Simulation summary

Task: estimate the HSEsol+SOC result for the Zn₂InSb₂ (112̄0) surface (P3̄m1, No. 164) (film thickness 4.3 Å) (remark: doubtful).
Answer: work function 4.77 eV

Task: estimate the r2SCAN result for the Li₂ZnSi (0001) surface (P6₃/mmc, No. 194) (film thickness 16.3 Å) (remark: doubtful).
Answer: work function 2.22 eV